1. otherwise Cl-terminated Si(001)-(2×1), reaction SiH2Br2(g) → SiH2Br* + Br* (dissociative adsorption) at the two atoms of one dimer (bare Si and bare Si), 2.36 nm² cell: transition-state theory on r2SCAN+rVV10 (remark: this method missed its lab check on barriers) log10 of the gas-surface reaction rate per available site (s⁻¹) at a reactant partial pressure of 1 Torr and 600 °C 4.1, log10 of the gas-surface reaction rate per available site (s⁻¹) at a reactant partial pressure of 1 Torr and 800 °C 3.5, log10 of the gas-surface reaction rate per available site (s⁻¹) at a reactant partial pressure of 1 Torr and 1000 °C 3.2, common logarithm of the rate coefficient in s⁻¹ for reaction from the adsorbed state at T = 400 °C 11.4, common logarithm of the rate coefficient in s⁻¹ for reaction from the adsorbed state at T = 600 °C 11.5, common logarithm of the rate coefficient in s⁻¹ for reaction from the adsorbed state at T = 800 °C 11.6
2. otherwise H-capped (000-1) surface of the 4H polytype of SiC, reaction H(g) + CH3* → CH4(g) (abstraction by a radical) at a surface C atom, a neighbouring C bears H, 0.98 nm² cell: transition-state theory on HSE06-D3(BJ)//r2SCAN+rVV10 with a CCSD(T) cluster correction (remark: r2SCAN+rVV10 missed its lab check on barriers) log10 of the gas-surface reaction rate per available site (s⁻¹) at a reactant partial pressure of 1 Torr and 1100 °C 0.8, log10 of the gas-surface reaction rate per available site (s⁻¹) at a reactant partial pressure of 1 Torr and 1350 °C 1.5, log10 of the gas-surface reaction rate per available site (s⁻¹) at a reactant partial pressure of 1 Torr and 1600 °C 2.1
3. (110)-oriented IrO2 with a clean surface, etch step CF4(g) → CF3 (on 1 Ir and 1 O) + F (on 1 Ir) (CF4 breaking its C-F bond), 1.20 nm² cell: transition-state theory on RPBE//r2SCAN+rVV10 (remark: not checked against measurements; a structure isn't fully relaxed) base-10 logarithm of the forward rate per unoccupied site in s⁻¹, from the gas at 1 Torr, 25 °C -27.7, base-10 logarithm of the forward rate per unoccupied site in s⁻¹, from the gas at 1 Torr, 250 °C -14.9, base-10 logarithm of the forward rate per unoccupied site in s⁻¹, from the gas at 1 Torr, 600 °C -7.9
4. α-cristobalite SiO2(101) surface with a coverage of 4.9 Cl/nm², etch step (*O)3SiCl + HF(g) → (*O)3SiF + HCl(g) (HF replacing Cl), 1.63 nm² cell: transition-state theory on RPBE//r2SCAN+rVV10 (remark: r2SCAN+rVV10 missed its lab check on barriers) log10 of the forward rate per vacant site (s⁻¹) from the gas at a reactant partial pressure of 1 Torr and 25 °C -20.7, log10 of the forward rate per vacant site (s⁻¹) from the gas at a reactant partial pressure of 1 Torr and 250 °C -10.8, log10 of the forward rate per vacant site (s⁻¹) from the gas at a reactant partial pressure of 1 Torr and 600 °C -5.4
5. clean Si(001)-(2×1), reaction SiH3Cl(g) → SiH2Cl* + H* (dissociative adsorption) at neighbouring atoms of two dimers in one row (bare Ge and bare Ge), 2.36 nm² cell: transition-state theory on RPBE//r2SCAN+rVV10 (remark: r2SCAN+rVV10 missed its lab check on barriers; a state with two lone dangling bonds may have a lower, spin-polarized form) log10 of the rate in s⁻¹ per unoccupied site for gas-phase reactant at 1 Torr crossing the barrier at 400 °C -3.4, log10 of the rate in s⁻¹ per unoccupied site for gas-phase reactant at 1 Torr crossing the barrier at 600 °C -2.2, log10 of the rate in s⁻¹ per unoccupied site for gas-phase reactant at 1 Torr crossing the barrier at 800 °C -1.4, log10 of the rate in s⁻¹ per unoccupied site for gas-phase reactant at 1 Torr crossing the barrier at 1000 °C -0.8
6. β-Si3N4 (0001) surface with NH2 and NH densities of 6.0 and 6.0 nm⁻², respectively, reaction N-MoCl4* + N2H4 → N-MoCl3(NHNH2)* + HCl (co-reactant's ligand exchange; following N-H* + MoCl5 → N-MoCl4* + HCl; the grafted Mo is bonded to one N of the surface; one surface proton has also moved), 1.50 nm² cell: transition-state theory on HSE06-D3(BJ)//r2SCAN+rVV10 (remark: r2SCAN+rVV10 missed its lab check on barriers; a lower path may exist; the products lie above the transition state; the saddle may be that of another motion) log10 of the rate in s⁻¹ per unoccupied site for gas-phase reactant at 1 Torr crossing the barrier at 100 °C -1.1, log10 of the rate in s⁻¹ per unoccupied site for gas-phase reactant at 1 Torr crossing the barrier at 200 °C -0.5, log10 of the rate in s⁻¹ per unoccupied site for gas-phase reactant at 1 Torr crossing the barrier at 300 °C 0.0, log10 of the rate in s⁻¹ per unoccupied site for gas-phase reactant at 1 Torr crossing the barrier at 400 °C 0.3, log10 of the rate coefficient in s⁻¹ for crossing the barrier out of the adsorbed state at 100 °C -0.9, log10 of the rate coefficient in s⁻¹ for crossing the barrier out of the adsorbed state at 200 °C 2.1
7. Ge(111) surface with Cl termination, reaction H(g) + Cl* → HCl(g) (abstraction by a radical) at a surface Ge atom, 1.25 nm² cell: transition-state theory on RPBE//r2SCAN+rVV10 (remark: r2SCAN+rVV10 missed its lab check on barriers) log10 of the rate in s⁻¹ per unoccupied site for gas-phase reactant at 1 Torr crossing the barrier at 300 °C 5.1, log10 of the rate in s⁻¹ per unoccupied site for gas-phase reactant at 1 Torr crossing the barrier at 400 °C 5.3, log10 of the rate in s⁻¹ per unoccupied site for gas-phase reactant at 1 Torr crossing the barrier at 500 °C 5.4
8. bare bixbyite In2O3(111) surface, ligand transfer O* + SOCl2 → O-SOCl* + Cl*, which hands Cl to a top In atom (originally bonded to 5 O), 1.78 nm² cell: transition-state theory on RPBE//r2SCAN+rVV10 (remark: not checked against measurements; the barrier may be largely the molecule's release from another site; the ligand ends on another atom) base-10 logarithm of the forward rate per unoccupied site in s⁻¹, from the gas at 1 Torr, 150 °C -9.0, base-10 logarithm of the forward rate per unoccupied site in s⁻¹, from the gas at 1 Torr, 250 °C -7.1, base-10 logarithm of the forward rate per unoccupied site in s⁻¹, from the gas at 1 Torr, 350 °C -5.8
9. Cl-terminated (-111) surface of monoclinic HfO2 with 9.2 Cl atoms per nm², ligand transfer Cl* + Al(CH3)3 → CH3* + AlCl(CH3)2, which hands CH3 to a top Hf atom (originally bonded to 4 O and 3 Cl), 1.31 nm² cell: transition-state theory on ωB97M-V//r2SCAN+rVV10 (remark: r2SCAN+rVV10 missed its lab check on barriers; a lower path may exist; includes the strain of a crowded layer) base-10 logarithm of the forward rate per unoccupied site in s⁻¹, from the gas at 1 Torr, 150 °C -11.2, base-10 logarithm of the forward rate per unoccupied site in s⁻¹, from the gas at 1 Torr, 250 °C -9.3, base-10 logarithm of the forward rate per unoccupied site in s⁻¹, from the gas at 1 Torr, 350 °C -8.0, log10 of the unimolecular rate constant in s⁻¹ at 150 °C, adsorbed state to transition state -6.0, log10 of the unimolecular rate constant in s⁻¹ at 250 °C, adsorbed state to transition state -2.8, log10 of the unimolecular rate constant in s⁻¹ at 350 °C, adsorbed state to transition state -0.6
10. clean Ge(001)-(2×1), reaction SiH3CH3(g) → SiH2CH3* + H* (dissociative adsorption; SiH2CH3 goes to the Ga atom and H to the Ge atom) at the two atoms of one dimer (bare Ge and bare Ga), 2.56 nm² cell: transition-state theory on HSE06-D3(BJ)//r2SCAN+rVV10 (remark: r2SCAN+rVV10 missed its lab check on barriers; one fragment hasn't reached its own site) log10 of the rate in s⁻¹ per unoccupied site for gas-phase reactant at 1 Torr crossing the barrier at 300 °C 0.0, log10 of the rate in s⁻¹ per unoccupied site for gas-phase reactant at 1 Torr crossing the barrier at 400 °C 0.3, log10 of the rate in s⁻¹ per unoccupied site for gas-phase reactant at 1 Torr crossing the barrier at 500 °C 0.5, log10 of the rate coefficient in s⁻¹ for crossing the barrier out of the adsorbed state at 300 °C 5.7, log10 of the rate coefficient in s⁻¹ for crossing the barrier out of the adsorbed state at 400 °C 6.7, log10 of the rate coefficient in s⁻¹ for crossing the barrier out of the adsorbed state at 500 °C 7.4
11. bare (10-10) surface of wurtzite ZnO, etch step CH3Cl(g) → CH3 (on 1 O) + Cl (on 2 Zn) (CH3Cl breaking its C-Cl bond), 1.34 nm² cell: transition-state theory on HSE06-D3(BJ)//r2SCAN+rVV10 (remark: not checked against measurements) log10 of the forward rate per vacant site (s⁻¹) from the gas at a reactant partial pressure of 1 Torr and 250 °C -4.7, log10 of the forward rate per vacant site (s⁻¹) from the gas at a reactant partial pressure of 1 Torr and 600 °C -1.7, common logarithm of the rate coefficient in s⁻¹ for crossing the barrier from the adsorbed state at 25 °C -11.2, common logarithm of the rate coefficient in s⁻¹ for crossing the barrier from the adsorbed state at 250 °C -1.2, common logarithm of the rate coefficient in s⁻¹ for crossing the barrier from the adsorbed state at 600 °C 4.1
12. clean (110) facet of rutile-structured TiO2, etch step COF2(g) → COF (on 1 O) + F (on 1 Ti) (COF2 breaking its C-F bond), 1.15 nm² cell: transition-state theory on RPBE//r2SCAN+rVV10 (remark: not checked against measurements; sensitive to the slab's thickness) base-10 logarithm of the forward rate per unoccupied site in s⁻¹, from the gas at 1 Torr, 25 °C -15.7, base-10 logarithm of the forward rate per unoccupied site in s⁻¹, from the gas at 1 Torr, 250 °C -8.6, base-10 logarithm of the forward rate per unoccupied site in s⁻¹, from the gas at 1 Torr, 600 °C -4.6